compound, space group, case, theory, remark, result
Au3In5Sn, -, "(010)-oriented slab, thickness ≈ 14 Å, indexed as {110} in the underlying cubic cell, Ag substituted for the outermost In", GGA-PBEsol, -, WF 4.48 eV
Al8P5Sb3, "C2, No. 5", -, GGA-PBEsol, -, hole effective mass (harmonic mean over directions) 0.332 m0; formation energy referenced to the P42/mnm phases of AlP and AlSb 65.34 meV per atom
Br2NbSe2, "C2/m, No. 12", "Se-site Te (Te_Se) (site 1 of 2), site fraction 1/20", DD-RSH-CAM, -, theoretical widest band gap in the vicinity of the Fermi level 2.000 eV; theoretical energy gap between occupied and unoccupied states 2.000 eV
CSi, "P3m1, No. 156", "C-site Ge (Ge_C) (site 1 of 5), site fraction 1/35", HSE, -, lattice constant a 3.096 angstrom; unit cell dimension c 12.67 angstrom; average distance from the dopant site to its 4 nearest neighbors 2.178 angstrom; ΔV_atom/V_atom 2.300 %
Rh3Ru, "I4/mmm, No. 139", -, PET-OMAD-S (machine-learned potential), without LO-TO splitting, top zone-centre optical mode 228 cm^-1
N6NbTi2Zr3, "P3m1, No. 156", "Nb-site vanadium, site fraction 1/4", GGA-PBEsol, -, mean density of states in a window of roughly ±0.4 eV centred on EF 0.388 states/eV per atom; degree of spin polarisation around EF 1.68 %; total spin magnetic moment of the cell 0.635 μ_B; largest on-site spin moment 0.663 μ_B
Os3Pu5, "C2/c, No. 15", -, GGA-PBEsol, -, lattice constant a 12.06 angstrom; unit-cell edge length b 10.63 angstrom; unit cell dimension c 5.678 angstrom
BaCuGa2, "Cmcm, No. 63", -, HSE, doubtful: it includes the strain energy of another functional's geometry, formation energy per atom -0.38 eV atom⁻¹